Calculated properties

t-O₂Zr, zirconium-site cadmium (CdZr) / DFT-r2SCAN / Bader charge of the Cd atom in charge state 0: 1.37 e / Bader charge of the Cd atom in charge state -2: 1.37 e
gas-phase dissociative electron attachment e⁻ + S(OH)(OiPr) → S(OiPr)⁻ + OH / ωB97M-V//ωB97X-D3(BJ) (remark: not checked against measurements) / thermochemical onset at 0 K: 1.48 eV
gaseous GeCl2(OtBu), name: (tert-butoxo)dichlorogermanium / ωB97M-V//ωB97X-D3(BJ) (remark: not checked against measurements; the ion is at best metastable) / first adiabatic ionization energy: 7.71 eV
methylated amorphous SiO₂ as a model for SiOCH, with 2.8 Si–CH₃ nm⁻² and 1.4 OH nm⁻², reaction [C5H9O2]* + Ru(EtCp)2 → EtCp* + [C5H9O2]Ru(EtCp) (Ru(EtCp)2 = bis(ethylcyclopentadienyl)ruthenium) at a full inhibitor layer of pivalic acid (bound by tBuCOOH + OH* → C5H9O2* + H2O; 0.7 per nm²), 10 Pa gas pressure, 1.45 nm² cell / transition-state theory on rev-vdW-DF2//r²SCAN+rVV10 (remark: not checked against measurements; a higher saddle may lie on the way; from a constrained structure, not a true saddle; one patch of a glass that a learned potential made; the slab may have a lower form; with estimated vibrations) / log10 of the site-normalised net rate (s⁻¹) at 150 °C, parallel reactions not considered: -43.3 / log10 of the site-normalised net rate (s⁻¹) at 250 °C, parallel reactions not considered: -35.3 / log10 of the site-normalised net rate (s⁻¹) at 350 °C, parallel reactions not considered: -29.8
two-atom system of uncharged Sc and Rh in free space, lowest-energy state found, classical scattering from the repulsive branch, as a function of c.m. collision energy / scalar-relativistic MP2 (remark: not checked against measurements; far from CCSD(T), as second order isn't enough) / momentum transfer cross-section σ_mt at a collision energy of 100 eV: 3.63 Å² / momentum transfer cross-section σ_mt at a collision energy of 300 eV: 2.37 Å² / momentum transfer cross-section σ_mt at a collision energy of 1000 eV: 1.34 Å² / momentum transfer cross-section σ_mt at a collision energy of 3000 eV: 0.680 Å²
gaseous BH3(PMe3)⁺, doublet, cation of: trihydrido(trimethylphosphine)boron / ωB97X-D3(BJ) / widest H–B–P angle: 124 deg
a-In–Ga–Zn–O with cation ratio In:Ga:Zn = 1:1:4, O atom (neighbours Zn at 1.95 Å (which has 4 O), In at 2.09 Å (5 O), In at 2.15 Å (6 O), Zn at 2.31 Å (5 O)), sample 1, generated by quenching, no defect introduced, smeared by 1 eV, energy axis anchored to the peak position measured for ZnO / r²SCAN with a full core hole (remark: not checked against measurements; a learned potential made the glass) / X-ray absorption cross-section σ at O K-edge peak 1 of 4: 0.94 Mb / O K-edge XAS peak cross-section (peak 2 of 4): 0.94 Mb / O K-edge XAS peak height (absolute cross section, 3rd of 4 peaks): 0.36 Mb / σ_peak (O K-edge, peak 4 of 4): 0.40 Mb
YPtP in P-6m2, r2SCAN structure / LAK + Boltzmann transport with a constant mean free path (remark: the same calculation in r2SCAN missed its lab check; a component's sign depends on the scattering that is assumed) / weak-field ordinary Hall coefficient at 295 K with the magnetic field along the a axis: -1.31 ×10⁻¹⁰ m³/C / low-field ordinary Hall coeff. (295 K, B ∥ c, n-type negative): 12.5 ×10⁻¹⁰ m³/C / direction-averaged initial slope dρ_H/dB of the ordinary Hall resistivity at 295 K (negative if electron-like): 3.28 ×10⁻¹⁰ m³/C
Ge, interstitial molybdenum atom (Moᵢ) / DFT-r2SCAN (remark: this charge state isn't settled) / Bader charge of the Mo atom in charge state 0: 0.36 e
RhSi in Pnma, silicon on the rhodium site (SiRh) / PBEsol + dilute-defect thermodynamics (remark: not checked against measurements) / effective defect formation energy in the stoichiometric compound at low temperature: 2.93 eV
fluorite-type CoSi2 in Fm-3m, Ag migration by the vacancy mechanism, path: the lowest for long-range travel, on Co's site, paired with a vacancy of Co / DFT-r2SCAN (remark: not checked against measurements) / E_m: 2.43 eV / migration volume ΔV_m = ∂E_m/∂P: 4.9 Å^3 / biaxial strain sensitivity of the activation energy for migration, (001) plane, tension positive, signed minimum over orientations: -89 meV/% / highest slope of migration energy vs. tensile biaxial strain in the (001) plane among hop orientations: 15 meV/% / min. dE_m/dε over orientations (uniaxial stress ∥ [100], tensile ε > 0): -54 meV/% / largest (most positive) strain coefficient of the migration energy among orientations, under uniaxial tension along [100]: 11 meV/%
wurtzite AlN with Sc on 41.7% of the cation sites, (0001) film at -2% biaxial strain, one quasi-random Al28Sc20N48 cell / r²SCAN+rVV10 (remark: this method missed its lab check) / optical dielectric constant normal to the c-axis: 5.12 / ε∞ (E ∥ c): 5.34